| formula | space group | case | theory | minimum C-B distance [Å] | C–vacancy distance (vacancy on the nearest ideal B site) [Å] | jump length of C [Å] |
|---|---|---|---|---|---|---|
| B2 Zr1 | P6/mmm, No. 191 | C hopping between interstitial positions, on the way C takes a site of B and pushes that atom out, at the highest saddle for diffusion within the (001) plane, C next to 2 B, host B displaced off the lattice sites | DFT-r2SCAN | 1.38 | 0.65 | 0.85 |